Within PBE0, ZnCdSSe (I2$_{1}$2$_{1}$2$_{1}$) (remark: doubtful: it includes the strain energy of another functional's geometry) is found to have an energy relative to the composition-weighted average of Cd$_{2}$SSe and Zn$_{2}$SSe in their P-4m2 forms of 5.623 meV/atom.